Computed values

1. bare Ir(111), N atom (in C2H6N; bonded to 2 C, and to 2 Ir of the surface) of the adsorbed product of the step Ti(NMe2)3* → Ti(NMe2)2* + NMe2* (earlier: Ti(NMe2)4 dissociates at its bond to NMe2), coverage 0.98 per nm²: r²SCAN ΔSCF on r²SCAN+rVV10 geometries (remark: its lab check passed, but had no case like this; the product may have lower forms) binding energy of the N 1s photoemission line (zero at the Fermi level, calibrated using one measured line) 398.68 eV
2. clean GaN(10-10) surface, surface N atom (bonded to 3 Ga, and to B of the adsorbate; level with the adsorbate-free surface's top heavy atom) beside intact adsorbed BF3, coverage 1.01 per nm²: PBEsol ΔSCF on r²SCAN+rVV10 geometries (remark: its lab check passed, but had no case like this; partly dissociated, with a bond stretched by over 18%) N 1s core-level binding energy (CLBE, from the surface's pre-adsorption vacuum level, aligned to one measured peak) 402.58 eV, XPS chemical shift of N 1s from the substrate component 0.50 eV
3. (111) surface of TiN with a full oxygen overlayer where the next nitrogen layer would lie and hydrogen on every third oxygen atom, N atom (in C12H35HfN4; bonded to 2 C and Hf) of reacted Hf(NEtMe)4 (turned into C12H35HfN4 (with H3 from the slab, on O)), coverage 0.62 per nm²: RPBE ΔSCF on r²SCAN+rVV10 geometries (remark: its lab check passed, but had no case like this; an idealized termination; other products may be lower; the hole is probably overscreened in this small cell; a charge-transfer final state, so the main line may lie higher) binding energy of the N 1s photoemission line (zero at the Fermi level, calibrated using one measured line) 399.47 eV, XPS chemical shift of N 1s from the substrate component 2.25 eV
4. orthorhombic Hf0.5Zr0.5O2 thin film between (111)-oriented TiN electrodes, N atom (bonded to 3 Ti at 2.13 to 2.16 Å and 2 Zr at 2.17 to 2.28 Å; 2.9 Å from the defect's centre; 1.3 Å outside the electrode's outer plane that the polarization points towards) at F on O's site (1.1 Å outside the electrode's outer plane that the polarization points towards) in a stack: PBEsol ΔSCF on r²SCAN geometries (remark: atoms' shifts narrowly missed their lab check; one small model of the interface; includes a wider rearrangement of the stack; atoms move off their sites; the stack's own moments are left out) N 1s CEBE (zero at E_F, scale calibrated to one measured line) 397.10 eV, N 1s XPS peak shift on the binding-energy scale, measured from the mean position inside the defect-free electrode -0.21 eV, initial-state N 1s CLS vs. the mean electrode-interior line without the defect -0.25 eV, final-state contribution to the N 1s core-level shift relative to the mean line inside the electrode without the defect 0.04 eV
5. amorphous InGaZnO4 with 6.9 OH per nm², N atom (in C4H12HfN2; bonded to 2 C and Hf, and to Ga of the surface) of the adsorbed product of the step O-H* + O-Hf(NMe2)3* → (O)2Hf(NMe2)2* + HNMe2 (earlier: Hf(NMe2)4 binds at O-H and loses NMe2 as HNMe2), coverage 0.86 per nm²: PBEsol ΔSCF on r²SCAN+rVV10 geometries (remark: its lab check passed, but had no case like this; one small patch, and a learned potential made the glass; the surface is metastable, as it has a lower form; the product may have lower forms) N 1s core-level binding energy (CLBE, from the surface's pre-adsorption vacuum level, aligned to one measured peak) 403.27 eV
6. hydroxylated monoclinic HfO2 (001) facet with 7.6 μ-OH groups per nm², N atom (in C7H11HfN; bonded to 2 C and Hf, and to Hf of the surface) of the adsorbed product of the step O-H* + O-Hf(C5H5)(NMe2)2* → (O)2Hf(C5H5)(NMe2)* + HNMe2 (earlier: HfCp(NMe2)3 binds at O-H and loses NMe2 as HNMe2), coverage 0.95 per nm²: PBEsol ΔSCF on r²SCAN+rVV10 geometries (remark: its lab check passed, but had no case like this; the product may have lower forms) N 1s core-level binding energy (CLBE, from the surface's pre-adsorption vacuum level, aligned to one measured peak) 403.11 eV
7. bare GaAs(110), N atom (in H3N2; bonded to H and N, and to Ga of the surface) of the adsorbed product of the step N2H4 → NHNH2* + H* (N2H4 dissociates at a bond to H), coverage 0.74 per nm²: r²SCAN ΔSCF on r²SCAN+rVV10 geometries (remark: its lab check passed, but had no case like this; the product may have lower forms) N 1s core-level binding energy (CLBE, from the surface's pre-adsorption vacuum level, aligned to one measured peak) 403.29 eV
8. amorphous SiO2 with 4.1 OH groups/nm², N atom (in a molecule with no bond to the surface; bonded to 2 H and C; accepting an H bond from O, donating an H bond to O) of intact adsorbed MeNH2, coverage 0.69 per nm²: r²SCAN ΔSCF on r²SCAN+rVV10 geometries (remark: its lab check passed, but had no case like this; one small patch, and a learned potential made the glass; the surface is metastable, as it has a lower form) N 1s core-level binding energy (CLBE, from the surface's pre-adsorption vacuum level, aligned to one measured peak) 405.46 eV
9. a-Si2N2O carrying 1.7 NH2, 3.4 OH and 3.4 NH groups per square nanometre, surface N atom (bonded to 2 H and Si, and to C of the adsorbate; donating 2 H bonds to N; 0.7 Å below the adsorbate-free surface's top heavy atom) beside intact adsorbed butanal, coverage 0.85 per nm²: r²SCAN ΔSCF on r²SCAN+rVV10 geometries (remark: its lab check passed, but had no case like this; one small patch, and a learned potential made the glass; the surface is metastable, as it has a lower form) N 1s core-level binding energy (CLBE, from the surface's pre-adsorption vacuum level, aligned to one measured peak) 404.77 eV, XPS chemical shift of N 1s from the substrate component 2.57 eV, initial-state term of ΔE_B(N 1s) relative to the substrate line 1.92 eV, ΔBE_final(N 1s) vs. substrate peak 0.65 eV
10. (10-10) surface of AlN with one NH2 group bound to each outermost aluminum atom and one hydrogen atom to each outermost nitrogen atom, surface N atom (bonded to 2 H and Al, and to Si of the adsorbate; donating an H bond to N; 0.2 Å above the adsorbate-free surface's top heavy atom; one of 2 alike) beside intact adsorbed SiH2Cl2, coverage 1.08 per nm²: PBEsol ΔSCF on r²SCAN+rVV10 geometries (remark: its lab check passed, but had no case like this; partly dissociated, with a bond stretched by over 18%) N 1s core-level binding energy (CLBE, from the surface's pre-adsorption vacuum level, aligned to one measured peak) 402.94 eV, XPS chemical shift of N 1s from the substrate component 2.00 eV